Simulation summary

With r2SCAN (our DFT code, mesh ang: 32, transmission mesh ang: 130), we obtain for a Σ5(310) grain boundary in Co with S in hole 1 a specific resistance of 1.225 fΩ m².

With r2SCAN (CP2K, on a learned potential's structure, mesh ang: 28, transmission mesh ang: 130), we obtain for a (10-14) grain boundary in Ru with C in hole 1 a specific resistance of 0.665 fΩ m².

With r2SCAN (our DFT code, on a learned potential's structure, transmission mesh ang: 130), we obtain for the Cu Σ13(320) GB with the atoms at its large-volume site and its small-volume site removed (2× supercell) a specific resistance of 0.116 fΩ m².

With LDA (CP2K, unrelaxed, basis: double-ζ polarised, f shell: True, mesh ang: 28, transmission mesh ang: 260), we obtain for the Ru (10-13) grain boundary (structure 2) a specific resistance of 0.512 fΩ m².

With r2SCAN (CP2K, on a learned potential's structure, mesh ang: 28, transmission mesh ang: 130), we obtain for a Σ3 (111) twin boundary in rhodium with phosphorus replacing one host atom at the spacious site and silicon replacing one at the crowded site per 2 boundary unit cells a specific resistance of 1.166 fΩ m².

With r2SCAN (our DFT code, on a learned potential's structure, mesh ang: 28, transmission mesh ang: 130), we obtain for a Σ11(113) Ir GB with B inserted interstitially at position 1 a specific resistance of 0.427 fΩ m².

Calculations on the Mo Σ5(310) GB with interstitial S (site 1) and substitutional S (compressed site) with r2SCAN (our DFT code, on a learned potential's structure) yield a specific resistance of 1.653 fΩ m².

With LDA (SIESTA, on a learned potential's structure, single-ζ), we obtain for a Σ9(114) grain boundary in Cu with substitutional O at the tight site a specific resistance of 0.503 fΩ m².

With r2SCAN (CP2K, on a learned potential's structure, mesh ang: 28, transmission mesh ang: 130), we obtain for a Σ3(111) CSL boundary in Mo hosting carbon in interstitial void no. 1 a specific resistance of 1.087 fΩ m².

Calculations on a (20-21) boundary between ruthenium grains with S inserted in cavity 1 and O in cavity 3 with r2SCAN (CP2K, on a learned potential's structure, mesh ang: 28, transmission mesh ang: 130) yield a specific resistance of 0.884 fΩ m².

Calculations on the second structural variant of the Σ9(114) Mo boundary with LDA (CP2K, unrelaxed, basis: double-ζ polarised, mesh ang: 24, reach ang: 12, transmission mesh ang: 130) yield a specific resistance of 1.006 fΩ m².

Calculations on the (10-11) ruthenium grain boundary containing an interstitial oxygen impurity in cavity 1 with LDA (CP2K, on a learned potential's structure, grid ry: 600, mesh ang: 28, transmission mesh ang: 130) yield a specific resistance of 0.796 fΩ m².

Calculations on the Ir Σ19(331) GB with F_i at site 1 with r2SCAN (CP2K, on a learned potential's structure, mesh ang: 28, transmission mesh ang: 130) yield a specific resistance of 0.885 fΩ m².

Calculations on a Σ11(113) grain boundary in Ir with Si at interstitial site 1 and B at interstitial sites 2 and 3 (2-fold supercell) with r2SCAN (CP2K, on a learned potential's structure, mesh ang: 28, transmission mesh ang: 130) yield a specific resistance of 1.059 fΩ m².

Calculations on Cu Σ5(210) GB model 2 with C_i at site 1, O_i at sites 2 and 3, and C_Cu at the loose site with r2SCAN (CP2K, on a learned potential's structure, mesh ang: 28, transmission mesh ang: 130) yield a specific resistance of 1.981 fΩ m².

Calculations on the Σ5(100) twist GB of Cu co-doped with O in interstitial position 2 and S on the tight Cu site with r2SCAN (our DFT code, on a learned potential's structure, transmission mesh ang: 130) yield a specific resistance of 1.087 fΩ m².